With SevenNet-l3i5 (machine-learned potential), we obtain for the (100) face of ytterbium iron germanide (YbFe<sub>4</sub>Ge<sub>2</sub>) (No. 136) (7.1 Å film) a surface energy per unit area of 0.92 J m-2.
With PBEsol, we obtain for the thallium(III) fluoride(100) surface (No. 62) (8.8 Å film) an ionisation energy of 8.34 eV.
Calculations on a Mg substitutional on Cr (site 1 of 2) in scandium vanadium chromium oxide (ScVCr<sub>2</sub>O<sub>6</sub>) (No. 146) (1 in 8) with r2SCAN yield a net μ<sub>spin</sub> per cell of 14 μB and a maximum local spin moment of 2.532 μB.
With r2SCAN, we obtain for the (100) face of La-Ni-Ga compound La<sub>2</sub>Ni<sub>2</sub>Ga (No. 65) (7.9 Å film) a vacuum work function of 2.85 eV.